Relaxed structures from a DFT study of N on O's site near the interface of SiO2 on the polar faces of Al0.25Ga0.75N

They can include metastable forms and reference structures, such as a clean host or a free molecule. Learned potentials proposed many of the starting structures, and made any amorphous part.

A periodic cell (Al20Ga59H6N76O72Si33, charge +2, net moment 1 μB), relaxed in r2SCAN:
266
Lattice="11.4786 0 0 -0.4415 11.4701 0 0.8757 -0.6175 24.9292" pbc="T T T"
N 2.347 8.784 0.438
N 8.486 7.227 0.461
N 9.435 4.161 0.621
N 2.041 0.407 0.73
N 6.272 4.896 0.71
N 3.338 5.698 0.701
N 0.18 6.426 0.683
N 5.423 7.946 0.678
N 10.479 1.118 0.836
N 7.268 1.899 0.841
N 1.084 3.384 0.802
N 10.785 9.57 0.777
N 7.79 10.382 0.786
N 4.643 11.042 0.802
N 4.17 2.654 0.876
Ga 8.069 5.418 1.227
Ga 10.317 7.713 1.207
Al 1.101 10.044 1.219
Ga 9.085 2.384 1.344
Ga 11.184 4.679 1.327
Ga 1.939 6.996 1.275
Ga 7.23 8.553 1.306
Ga 4.091 9.243 1.32
Ga 6.852 0.111 1.449
Ga 3.788 0.857 1.439
Al 0.693 1.633 1.389
Ga 2.835 3.957 1.407
Al 5.052 6.174 1.375
Al 9.52 10.86 1.384
Ga 5.948 3.171 1.476
N 1.129 9.995 3.15
N 8.059 5.455 3.208
N 1.991 7.011 3.247
N 10.296 7.728 3.181
N 7.173 8.505 3.243
N 3.746 0.869 3.345
N 0.676 1.633 3.257
N 9.011 2.404 3.29
N 2.843 3.997 3.333
N 11.197 4.683 3.26
N 5.031 6.225 3.267
N 4.12 9.22 3.273
N 9.466 10.803 3.259
N 6.804 0.102 3.352
N 5.933 3.211 3.381
Ga 10.804 9.511 3.84
Ga 1.959 0.322 3.901
Ga 10.361 1.13 3.897
Ga 1.061 3.429 3.927
Ga 9.416 4.209 3.905
Al 6.344 4.983 3.915
Al 3.283 5.752 3.912
Ga 0.179 6.48 3.868
Ga 8.535 7.23 3.877
Al 5.448 7.987 3.893
Al 2.383 8.76 3.897
Ga 7.699 10.28 3.935
Ga 7.25 1.899 3.974
Ga 4.153 2.678 3.976
Ga 4.598 11.021 3.962
N 1.94 0.346 5.834
N 10.33 1.128 5.831
N 9.45 4.224 5.85
N 6.333 4.982 5.807
N 3.238 5.77 5.811
N 0.195 6.46 5.837
N 8.528 7.254 5.827
N 5.424 8.034 5.793
N 2.402 8.75 5.816
N 10.784 9.524 5.793
N 7.203 1.858 5.9
N 4.127 2.669 5.899
N 1.005 3.454 5.856
N 7.634 10.318 5.875
N 4.605 11.015 5.906
Al 11.19 4.707 6.448
Al 1.931 6.995 6.437
Ga 10.308 7.748 6.446
Ga 9.44 10.8 6.437
Al 6.775 0.103 6.491
Ga 3.706 0.856 6.491
Ga 0.617 1.641 6.472
Ga 8.994 2.412 6.458
Ga 5.911 3.204 6.509
Ga 2.784 3.976 6.47
Ga 8.087 5.472 6.514
Ga 5.018 6.253 6.52
Ga 7.186 8.512 6.508
Al 4.143 9.259 6.473
Ga 1.059 10.037 6.475
N 11.177 4.689 8.334
N 1.924 6.989 8.345
N 6.75 0.125 8.382
N 3.665 0.907 8.437
N 0.636 1.606 8.411
N 8.971 2.403 8.375
N 2.801 3.941 8.401
N 10.266 7.772 8.391
N 4.167 9.241 8.386
N 9.422 10.795 8.368
N 5.859 3.243 8.458
N 8.025 5.453 8.466
N 5.053 6.258 8.51
N 7.13 8.491 8.467
N 1.057 10.108 8.451
Al 1.946 0.408 9.033
Ga 10.299 1.124 8.979
Ga 7.201 1.921 9.036
Al 4.107 2.696 8.956
Ga 1.02 3.419 9.05
Ga 9.41 4.185 9.027
Ga 0.113 6.479 8.961
Ga 2.384 8.776 8.967
Ga 10.732 9.542 9.036
Ga 7.643 10.297 9.001
Ga 4.549 11.056 9.042
Ga 3.265 5.706 9.059
Ga 8.507 7.243 9.111
Al 6.311 4.967 9.155
Al 5.417 8.02 9.174
N 4.059 2.744 10.793
N 10.278 1.143 10.883
N 9.413 4.125 10.939
N 0.14 6.511 10.89
N 7.659 10.302 10.918
N 1.956 0.429 10.992
N 7.232 1.924 10.991
N 0.972 3.342 10.996
N 3.181 5.753 11.042
N 2.34 8.739 10.954
N 10.743 9.583 11.025
N 4.506 11.038 11.014
N 6.287 4.948 11.126
N 8.522 7.239 11.053
Al 1.855 6.984 11.245
N 5.335 8.086 11.158
Ga 1.06 10.092 11.368
Ga 6.758 0.121 11.525
Ga 3.789 1.011 11.518
Ga 9.386 10.858 11.527
Al 0.521 1.58 11.574
Al 8.994 2.393 11.563
Ga 5.795 3.094 11.59
Ga 11.172 4.696 11.551
Ga 2.73 3.916 11.674
Ga 8.136 5.412 11.692
Ga 7.205 8.539 11.682
Ga 4.948 6.239 11.841
Ga 10.301 7.75 11.754
Al 3.972 9.36 11.768
O 5.04 1.966 13.04
O 11.684 1.015 13.197
H 2.785 3.811 13.195
O 6.838 -0.172 13.294
O 9.258 2.159 13.262
O 11.31 5.136 13.304
H 10.522 7.893 13.264
O 3.114 9.677 13.33
O 8.619 5.204 13.422
O 7.551 8.88 13.456
O 4.868 6.112 13.678
O 9.05 11.058 13.671
Si 10.254 1.104 13.949
Si 7.494 10.381 14.008
Si 10.008 5.217 14.238
Si 5.136 2.221 14.655
O 6.268 3.398 14.842
Si 3.061 9.224 14.902
O 3.15 7.625 14.959
Si 4.072 6.3 15.069
O 3.643 2.579 15.174
O 9.976 6.553 15.206
O 10.118 4.011 15.317
O 2.988 5.109 15.33
O 5.586 0.952 15.539
O 10.539 1.43 15.506
O 4.364 9.879 15.595
O 7.003 10.48 15.561
O 1.093 3.167 15.794
O 1.715 9.587 15.79
Si 2.645 3.632 15.886
O 7.67 5.529 15.968
Si 5.503 10.932 15.997
Si 10.993 2.903 16.068
Si 7.036 4.018 16.135
Si 8.842 6.641 16.334
O 5.018 6.48 16.419
O 8.483 8.236 16.591
O 10.695 9.758 16.745
O 8.058 2.93 16.779
Si 0.785 9.434 17.121
O 5.887 4.181 17.275
Si 9.259 9.381 17.44
O 2.982 3.629 17.462
O 10.527 2.932 17.645
O 5.463 10.92 17.638
Si 5.523 5.683 17.758
O 9.383 6.168 17.793
O 0.852 7.961 17.854
O 8.302 10.676 17.861
Si 8.97 2.921 18.124
O 1.321 10.537 18.23
O 6.833 6.236 18.591
Si 3.006 4.585 18.743
O 1.702 5.539 18.768
O 4.301 5.555 18.809
O 9.68 8.865 18.922
Si 5.156 -0.301 19.01
O 4.259 1.033 19.036
O 8.677 1.572 19.001
Si 8.357 5.75 18.977
O 8.51 4.133 19.105
Si 1.232 7.037 19.149
Si 8.356 0.029 19.207
Si 1.502 -0.41 19.749
O 4.193 9.852 19.771
N 6.625 0.118 19.93
O 3.109 3.483 19.937
O 2.492 7.777 19.861
O 1.918 1.131 20.024
Si 3.33 1.908 20.084
O 10.988 10.903 20.111
O 11.508 6.803 20.229
Si 9.845 9.782 20.25
O 8.841 6.459 20.346
O 8.522 10.701 20.47
Si 3.052 9.048 20.652
O 1.889 10.162 20.818
Si 10.157 7.07 21.066
O 6.58 0.453 21.222
O 10.098 8.67 21.357
O 4.19 1.794 21.479
O 3.6 8.59 22.102
Si 5.41 1.199 22.29
O 10.07 6.475 22.601
O 5.396 4.193 23.188
O 11.486 4.297 23.181
O 1.628 7.21 23.189
O 5.939 8.721 23.214
O 4.613 -0.008 23.254
O 6.424 1.912 23.267
O 10.383 1.899 23.319
O 8.797 3.994 23.287
O 1.829 0.767 23.351
O 2.79 4.603 23.354
O 7.368 6.316 23.377
O 7.983 -0.551 23.517
O 4.638 6.608 23.51
Si 2.799 8.234 23.508
O 8.625 8.417 23.511
O 10.21 10.471 23.475
Si 10.257 3.442 23.729
Ga 7.059 3.767 23.711
Ga 1.228 5.505 23.67
Si 8.923 6.843 23.674
O 2.079 9.718 23.657
Ga 11.487 0.581 23.795
Si 4.228 5.043 23.839
Si 6.102 7.278 23.842
Si 2.947 -0.228 23.897
Si 8.77 9.958 23.936
Ga 5.848 10.369 23.874
H 8.094 1.212 24.749
H 2.009 2.803 24.708
H 11.61 9.01 24.683
H 5.154 2.051 24.789

A periodic cell (Al20Ga59H6N76O72Si33, charge +3), relaxed in r2SCAN:
266
Lattice="11.4786 0 0 -0.4415 11.4701 0 0.8757 -0.6175 24.9292" pbc="T T T"
N 8.465 7.221 0.459
N 2.293 8.796 0.472
N 9.402 4.162 0.638
N 6.239 4.895 0.725
N 3.306 5.701 0.711
N 0.15 6.424 0.704
N 5.399 7.949 0.681
N 1.973 0.405 0.815
N 1.048 3.385 0.826
N 10.737 9.566 0.82
N 7.756 10.383 0.802
N 4.614 11.044 0.786
N 10.429 1.123 0.873
N 7.231 1.9 0.858
N 4.131 2.657 0.915
Ga 8.036 5.42 1.223
Ga 10.284 7.708 1.214
Ga 11.152 4.679 1.334
Ga 1.91 6.992 1.283
Ga 7.204 8.552 1.296
Ga 4.067 9.25 1.307
Al 1.048 10.05 1.266
Ga 6.814 0.108 1.444
Ga 3.754 0.851 1.439
Al 0.643 1.64 1.422
Ga 9.043 2.388 1.357
Ga 2.8 3.962 1.416
Al 5.022 6.178 1.372
Al 9.479 10.862 1.403
Ga 5.914 3.171 1.488
N 8.038 5.455 3.215
N 10.277 7.724 3.197
N 7.156 8.501 3.244
N 1.103 9.99 3.187
N 0.647 1.637 3.291
N 8.985 2.406 3.309
N 2.821 3.997 3.348
N 11.176 4.684 3.275
N 5.012 6.225 3.272
N 1.973 7.01 3.26
N 4.1 9.219 3.272
N 9.443 10.802 3.282
N 6.781 0.099 3.357
N 3.726 0.864 3.356
N 5.912 3.21 3.397
Ga 10.781 9.507 3.847
Ga 1.94 0.322 3.904
Ga 10.335 1.131 3.902
Ga 1.042 3.433 3.933
Ga 9.395 4.211 3.902
Al 6.325 4.983 3.91
Al 3.267 5.752 3.91
Ga 0.164 6.48 3.865
Ga 8.515 7.228 3.871
Al 5.43 7.986 3.883
Al 2.369 8.757 3.9
Ga 7.674 10.275 3.928
Ga 7.226 1.895 3.972
Ga 4.132 2.675 3.971
Ga 4.578 11.016 3.958
N 1.934 0.343 5.843
N 10.321 1.127 5.841
N 6.326 4.98 5.81
N 3.235 5.768 5.816
N 0.193 6.46 5.843
N 8.522 7.251 5.828
N 5.417 8.031 5.792
N 2.399 8.747 5.825
N 10.777 9.523 5.804
N 7.196 1.854 5.904
N 4.121 2.666 5.901
N 1.002 3.454 5.867
N 9.444 4.223 5.855
N 7.626 10.313 5.877
N 4.598 11.011 5.91
Ga 8.983 2.412 6.447
Al 11.186 4.709 6.439
Al 1.93 6.995 6.434
Ga 10.303 7.743 6.432
Ga 9.431 10.796 6.427
Al 6.769 0.098 6.481
Ga 3.704 0.854 6.48
Ga 0.613 1.639 6.46
Ga 5.905 3.2 6.498
Ga 2.785 3.975 6.46
Ga 8.08 5.469 6.5
Ga 5.013 6.251 6.51
Ga 7.179 8.508 6.494
Al 4.139 9.255 6.468
Ga 1.058 10.032 6.468
N 11.187 4.689 8.331
N 1.938 6.987 8.35
N 6.761 0.118 8.376
N 3.677 0.904 8.432
N 0.646 1.602 8.402
N 8.977 2.398 8.371
N 2.816 3.94 8.399
N 10.275 7.767 8.382
N 4.178 9.234 8.388
N 9.428 10.792 8.363
N 5.87 3.234 8.455
N 8.035 5.447 8.458
N 5.063 6.25 8.51
N 7.14 8.483 8.462
N 1.069 10.1 8.454
Al 4.12 2.689 8.947
Ga 0.131 6.48 8.944
Al 1.96 0.404 9.013
Ga 10.314 1.121 8.96
Ga 7.21 1.912 9.024
Ga 1.039 3.413 9.021
Ga 9.422 4.18 9.005
Ga 2.399 8.771 8.969
Ga 10.744 9.536 9.014
Ga 7.653 10.291 8.986
Ga 4.561 11.051 9.027
Al 6.322 4.957 9.14
Ga 3.277 5.702 9.054
Ga 8.522 7.236 9.087
Al 5.428 8.01 9.165
N 4.077 2.739 10.792
N 10.304 1.142 10.865
N 9.447 4.11 10.921
N 0.159 6.518 10.872
N 7.681 10.295 10.904
N 1.978 0.426 10.97
N 7.254 1.913 10.985
N 0.999 3.341 10.964
N 3.202 5.748 11.047
N 8.548 7.227 11.031
N 2.365 8.741 10.977
N 10.761 9.576 11.003
N 4.532 11.036 10.997
N 6.318 4.934 11.115
N 5.364 8.075 11.151
Al 1.875 6.983 11.253
Ga 1.073 10.094 11.333
Ga 6.772 0.112 11.518
Ga 3.804 0.998 11.503
Al 0.552 1.586 11.542
Ga 11.208 4.696 11.507
Ga 9.412 10.855 11.494
Al 9.014 2.38 11.556
Ga 5.818 3.085 11.579
Ga 2.75 3.913 11.664
Ga 8.156 5.41 11.67
Ga 10.321 7.749 11.735
Ga 7.228 8.526 11.654
Ga 4.975 6.228 11.834
Al 4.016 9.363 11.761
O 5.071 1.93 13.025
O 11.744 1.049 13.171
H 2.774 3.774 13.189
H 10.538 7.89 13.247
O 6.894 -0.229 13.285
O 9.284 2.136 13.251
O 11.416 5.113 13.255
O 3.273 9.726 13.348
O 8.729 5.171 13.371
O 7.647 8.846 13.418
O 9.142 11.042 13.597
O 4.943 6.043 13.661
Si 10.317 1.104 13.92
Si 7.615 10.353 13.943
Si 10.122 5.181 14.198
Si 5.191 2.236 14.626
O 6.319 3.417 14.75
O 3.255 7.619 14.874
Si 3.246 9.22 14.897
Si 4.136 6.274 15.042
O 3.724 2.577 15.2
O 10.219 3.966 15.25
O 10.09 6.509 15.154
O 3.037 5.098 15.311
O 5.696 0.966 15.512
O 10.601 1.397 15.481
O 7.186 10.507 15.51
O 4.606 9.815 15.571
O 1.171 3.124 15.766
O 7.723 5.561 15.849
Si 5.682 10.947 15.847
Si 2.706 3.627 15.899
O 1.998 9.623 15.865
Si 11.076 2.867 16.035
Si 7.087 4.057 16.038
Si 8.923 6.624 16.251
O 5.061 6.486 16.393
O 8.63 8.232 16.447
O 10.967 9.588 16.533
O 8.132 2.98 16.646
Si 1 9.406 17.13
O 5.944 4.191 17.184
Si 9.53 9.334 17.228
O 3.002 3.648 17.476
O 8.732 10.755 17.455
O 10.58 2.934 17.596
O 5.53 10.945 17.58
Si 5.566 5.674 17.723
O 9.424 6.145 17.717
O 1.076 7.954 17.889
Si 9.006 2.939 18.015
O 1.324 10.562 18.25
O 6.888 6.232 18.521
N 6.67 -0.273 18.664
Si 8.473 -0.024 18.717
O 8.654 1.547 18.789
Si 3.054 4.577 18.78
O 4.363 5.533 18.787
O 9.842 8.89 18.757
O 1.756 5.535 18.876
Si 8.403 5.734 18.91
O 8.536 4.114 19.024
Si 1.333 7.053 19.23
O 4.425 1.002 19.421
Si 1.517 -0.4 19.775
Si 5.383 -0.194 19.934
O 1.942 1.142 20.047
O 3.169 3.485 19.968
O 2.592 7.749 19.985
O 4.346 9.788 19.99
Si 9.81 9.804 20.101
O 8.421 10.678 20.079
O 10.989 10.901 20.14
Si 3.339 1.929 20.277
O 8.894 6.426 20.273
O 11.543 6.927 20.253
Si 3.103 9.043 20.771
O 1.935 10.168 20.819
Si 10.142 7.115 21.037
O 9.897 8.71 21.253
O 5.996 0.235 21.371
O 3.987 1.929 21.78
O 3.555 8.644 22.267
Si 5.25 1.22 22.46
O 10.055 6.521 22.569
O 5.364 4.186 23.197
O 11.441 4.308 23.201
O 1.538 7.238 23.238
O 5.956 8.726 23.206
O 10.321 1.903 23.341
O 8.758 4.014 23.311
O 4.466 0.036 23.448
O 1.753 0.803 23.436
O 6.37 1.897 23.361
O 2.758 4.637 23.355
O 7.356 6.322 23.373
O 7.979 -0.541 23.517
O 4.64 6.602 23.524
O 8.619 8.418 23.535
O 10.198 10.46 23.501
Si 2.677 8.281 23.601
Si 10.214 3.448 23.745
Ga 7.019 3.742 23.726
Ga 1.191 5.511 23.685
Si 8.909 6.843 23.663
O 1.931 9.747 23.74
Ga 11.423 0.589 23.826
Si 4.205 5.052 23.839
Si 6.09 7.282 23.836
Ga 5.832 10.383 23.837
Si 8.749 9.958 23.948
Si 2.852 -0.209 23.989
H 1.969 2.782 24.731
H 11.571 9.021 24.727
H 8.057 1.217 24.765
H 5.133 2.059 24.83

A periodic cell (Al20Ga59H6N76O72Si33, charge +4, net moment 1 μB), relaxed in r2SCAN:
266
Lattice="11.4786 0 0 -0.4415 11.4701 0 0.8757 -0.6175 24.9292" pbc="T T T"
N 8.454 7.231 0.459
N 2.281 8.806 0.48
N 9.39 4.173 0.651
N 6.226 4.906 0.732
N 3.293 5.713 0.719
N 0.138 6.435 0.715
N 5.388 7.96 0.686
N 1.963 0.418 0.824
N 1.037 3.397 0.837
N 10.726 9.577 0.829
N 7.745 10.393 0.81
N 4.604 11.057 0.789
N 10.418 1.134 0.884
N 7.221 1.911 0.868
N 4.121 2.669 0.922
Ga 8.022 5.433 1.221
Ga 10.271 7.72 1.213
Ga 11.141 4.689 1.337
Ga 1.9 7.005 1.286
Ga 7.192 8.562 1.294
Ga 4.056 9.264 1.306
Al 1.038 10.063 1.266
Ga 6.802 0.117 1.445
Ga 3.745 0.862 1.441
Al 0.634 1.651 1.427
Ga 9.033 2.397 1.359
Ga 2.791 3.975 1.419
Al 5.01 6.191 1.374
Al 9.467 10.873 1.406
Ga 5.903 3.183 1.492
N 8.027 5.468 3.222
N 10.266 7.738 3.204
N 7.145 8.515 3.247
N 1.091 10.004 3.193
N 0.634 1.651 3.302
N 8.976 2.42 3.321
N 11.165 4.699 3.287
N 5 6.238 3.277
N 1.961 7.023 3.268
N 4.089 9.233 3.276
N 9.432 10.817 3.291
N 6.771 0.113 3.365
N 3.715 0.877 3.363
N 5.901 3.223 3.405
N 2.809 4.01 3.357
Ga 10.771 9.521 3.847
Ga 1.931 0.333 3.905
Ga 10.323 1.143 3.905
Ga 1.032 3.447 3.935
Ga 9.382 4.227 3.902
Al 6.312 4.998 3.911
Al 3.256 5.766 3.912
Ga 0.153 6.496 3.866
Ga 8.502 7.244 3.87
Al 5.418 8 3.882
Al 2.359 8.771 3.901
Ga 7.663 10.287 3.928
Ga 7.215 1.908 3.973
Ga 4.121 2.686 3.972
Ga 4.567 11.028 3.958
N 1.923 0.358 5.85
N 6.315 4.993 5.815
N 3.223 5.782 5.822
N 8.511 7.266 5.834
N 5.406 8.046 5.794
N 2.388 8.762 5.83
N 10.766 9.539 5.81
N 10.309 1.143 5.855
N 7.189 1.87 5.913
N 4.111 2.679 5.907
N 0.991 3.469 5.878
N 9.434 4.237 5.866
N 0.181 6.475 5.853
N 7.617 10.328 5.882
N 4.588 11.026 5.914
Ga 8.974 2.429 6.449
Al 11.176 4.726 6.438
Al 1.921 7.01 6.432
Ga 10.292 7.76 6.43
Ga 9.421 10.809 6.428
Al 6.758 0.111 6.482
Ga 3.695 0.867 6.481
Ga 0.605 1.651 6.461
Ga 5.894 3.214 6.496
Ga 2.778 3.989 6.456
Ga 8.066 5.488 6.494
Ga 5.002 6.268 6.506
Ga 7.166 8.524 6.491
Al 4.129 9.27 6.468
Ga 1.048 10.045 6.469
N 11.173 4.701 8.347
N 6.751 0.133 8.379
N 3.667 0.917 8.436
N 0.635 1.614 8.412
N 8.968 2.416 8.389
N 2.805 3.951 8.402
N 1.926 7 8.355
N 10.263 7.784 8.388
N 4.167 9.248 8.388
N 9.42 10.807 8.37
N 5.859 3.246 8.459
N 8.021 5.463 8.463
N 5.051 6.265 8.51
N 7.127 8.499 8.463
N 1.057 10.114 8.459
Al 4.11 2.698 8.943
Ga 0.121 6.501 8.938
Al 1.954 0.413 9.021
Ga 10.305 1.132 8.967
Ga 7.193 1.923 9.029
Ga 1.032 3.422 9.011
Ga 9.401 4.205 8.996
Ga 3.267 5.717 9.043
Ga 2.389 8.788 8.969
Ga 10.738 9.553 9.017
Ga 7.641 10.306 8.983
Ga 4.55 11.064 9.027
Al 6.303 4.97 9.132
Ga 8.506 7.258 9.074
Al 5.415 8.025 9.162
N 4.071 2.749 10.796
N 10.296 1.15 10.872
N 9.441 4.117 10.938
N 0.149 6.527 10.874
N 7.675 10.305 10.901
N 1.976 0.435 10.979
N 7.246 1.924 10.991
N 0.994 3.345 10.966
N 3.192 5.756 11.045
N 8.535 7.239 11.03
N 2.357 8.749 10.972
N 10.756 9.585 11.017
N 4.525 11.046 10.994
N 6.305 4.941 11.109
N 5.351 8.086 11.151
Al 1.869 6.997 11.252
Ga 1.075 10.105 11.354
Ga 6.764 0.118 11.514
Ga 3.805 1.004 11.53
Al 0.548 1.583 11.55
Ga 11.215 4.705 11.499
Ga 9.401 10.862 11.512
Al 9.001 2.375 11.571
Ga 5.811 3.088 11.589
Ga 2.749 3.924 11.626
Ga 8.118 5.438 11.642
Ga 10.31 7.762 11.71
Ga 7.208 8.549 11.652
Ga 4.965 6.244 11.832
Al 4.002 9.378 11.761
O 5.048 1.912 13.017
O 11.739 1.045 13.176
H 2.745 3.788 13.172
O 11.43 5.105 13.249
H 10.509 7.869 13.239
O 6.894 -0.214 13.277
O 9.291 2.146 13.261
O 8.757 5.103 13.324
O 3.233 9.754 13.333
O 7.645 8.855 13.411
O 4.952 6.018 13.65
O 9.131 11.048 13.6
Si 10.314 1.103 13.933
Si 7.597 10.361 13.951
Si 10.152 5.16 14.203
Si 5.181 2.204 14.628
O 6.319 3.381 14.731
O 3.245 7.614 14.798
Si 3.224 9.218 14.877
Si 4.119 6.27 15.016
O 10.049 6.517 15.097
O 3.71 2.576 15.173
O 10.234 3.968 15.262
O 3.015 5.089 15.262
O 5.668 0.943 15.526
O 10.596 1.394 15.491
O 4.589 9.795 15.547
O 7.16 10.502 15.509
O 1.17 3.114 15.772
O 7.71 5.552 15.772
Si 2.703 3.626 15.889
O 1.979 9.596 15.853
Si 5.654 10.922 15.879
Si 7.077 4.046 16.015
Si 11.078 2.857 16.057
Si 8.894 6.624 16.22
O 5.025 6.485 16.376
O 8.618 8.229 16.426
O 10.953 9.579 16.528
O 8.135 2.992 16.636
Si 0.987 9.398 17.128
O 5.932 4.2 17.152
Si 9.514 9.329 17.223
O 8.717 10.75 17.448
O 3.018 3.672 17.457
O 10.572 2.932 17.607
O 5.516 10.856 17.595
Si 5.551 5.678 17.704
O 9.405 6.12 17.67
O 1.062 7.947 17.888
Si 8.994 2.937 18.017
O 1.319 10.558 18.239
O 6.886 6.24 18.475
N 6.656 -0.282 18.667
Si 8.462 -0.025 18.712
O 9.821 8.877 18.749
O 8.635 1.547 18.78
Si 3.054 4.582 18.777
O 4.366 5.535 18.785
O 1.754 5.535 18.87
Si 8.394 5.734 18.885
O 8.52 4.117 19.018
Si 1.325 7.05 19.231
O 4.414 0.998 19.422
Si 1.506 -0.403 19.765
Si 5.369 -0.198 19.938
O 1.928 1.14 20.04
O 3.16 3.479 19.952
O 2.582 7.746 19.989
O 4.338 9.783 20.004
Si 9.796 9.8 20.09
O 8.411 10.675 20.072
O 10.978 10.896 20.119
O 8.887 6.436 20.241
Si 3.325 1.924 20.27
O 11.534 6.919 20.252
Si 3.088 9.043 20.772
O 1.919 10.167 20.815
Si 10.128 7.116 21.025
O 9.889 8.71 21.247
O 5.981 0.239 21.377
O 3.969 1.934 21.777
O 3.534 8.646 22.273
Si 5.234 1.231 22.457
O 10.029 6.519 22.556
O 5.348 4.195 23.205
O 11.428 4.315 23.216
O 5.94 8.741 23.214
O 8.744 4.025 23.327
O 1.512 7.252 23.259
O 1.743 0.818 23.448
O 6.353 1.906 23.364
O 10.303 1.909 23.359
O 2.743 4.648 23.366
O 7.34 6.333 23.376
O 7.97 -0.528 23.528
O 4.455 0.048 23.455
O 4.625 6.614 23.532
O 8.609 8.428 23.538
O 10.193 10.466 23.518
Si 2.66 8.292 23.607
Ga 7.003 3.746 23.726
Ga 1.178 5.522 23.686
Si 8.894 6.852 23.658
Ga 11.415 0.598 23.828
Si 10.199 3.456 23.754
Si 4.191 5.064 23.845
Si 6.075 7.294 23.838
O 1.918 9.76 23.755
Ga 5.818 10.402 23.833
Si 2.842 -0.195 23.995
Si 8.738 9.968 23.953
H 1.958 2.794 24.741
H 11.557 9.033 24.736
H 8.047 1.228 24.774
H 5.123 2.069 24.836
